LaMg(110) on top of CuInO2(11-20) / r²SCAN+rVV10 / shortest nearest-neighbor distance across the interface 2.17 Å / interface dipole (ID) -0.165 eV